First-principles data

With r²SCAN, we obtain for InFe<sub>2</sub>Ti (P4/mmm) (remark: doubtful: it relaxed to a cell whose proportions differ from the given one's by over 8%) a ν (Hill average) of 0.388, a longitudinal wave speed c<sub>L</sub> in a polycrystal of 4.330 km s⁻¹, a transverse acoustic velocity v<sub>T</sub> in polycrystalline form of 1.852 km s⁻¹ and a Debye temperature Θ<sub>D</sub> from the average sound velocity of 251.4 K.